At the r²SCAN+rVV10 level, ZrWI7 in Cm shows a V/N of 39.3 Å³ per atom. According to HSE06, orthorhombic Ba1 Co2 O4 in #36 has a V/N of 15.2 Å³ per atom. According to HSE06, monoclinic lutetium oxide hydroxide (LuO(OH)) in #14 has a V/N of 10.3 Å³ per atom. According to r2SCAN, tetragonal Pt2 Sn1 U2 in #136 has a V/N of 22.6 Å³ per atom.